{"compound": "amorphous LaAlO3", "system": "reaction Al-O + H2 → Al-H + H-O of one molecule with one Al-O bond, at one 1.81 Å bond picked as typical, with the attacked Al bonded to 5 O, and the leaving O to 2 Al and 1 La at angles of 114° and 125° to the bond", "method": "r2SCAN on r2SCAN+rVV10 geometries", "remark": "not checked against measurements; a learned potential made the glass; other bonds change too; the search is unsure in glasses with a metal", "encounter complex energy relative to the infinitely separated molecule and glass [eV]": 1.01}
{"compound": "hydrogen-containing amorphous carbon (36 at.% H, cell formula C96H54)", "system": "reaction C=C + NH3 → C(NH2)-CH of one molecule with one C=C bond, at one 1.36 Å bond picked for a low transition state, with the attacked C bonded to 3 C, and the double bond's other C to 3 C at angles of 117° and 124° to the bond", "method": "PBE0-D3(BJ) on r2SCAN+rVV10 geometries", "remark": "not checked against measurements; the glass is a bond-switching model", "encounter complex energy relative to the infinitely separated molecule and glass [eV]": 0.57}
{"compound": "amorphous phase of GeS2", "system": "reaction Ge-S + H2 → Ge-H + H-S of one molecule with one Ge-S bond, representative scissile bond of 2.26 Å, attacked Ge center 4-fold coordinated by S, departing S 2-fold by Ge with a bond angle of 82°", "method": "PBE0-D3(BJ) on r2SCAN+rVV10 geometries", "remark": "not checked against measurements; a learned potential made the glass", "encounter complex energy relative to the infinitely separated molecule and glass [eV]": 0.20}
{"compound": "a-SiO_x with x = 1.5 (simulation cell: Si44O66)", "system": "reaction Si-Si + HCl → Si-Cl + H-Si of one molecule with one Si-Si bond, at one representative 2.31 Å bond, attacked Si coordinated to 1 O and 3 Si, leaving Si coordinated to 3 O and 1 Si at 105°, 111° and 116° to that bond", "method": "rev-vdW-DF2 on r2SCAN+rVV10 geometries", "remark": "not checked against measurements; the glass is a bond-switching model", "encounter complex energy relative to the infinitely separated molecule and glass [eV]": -0.25}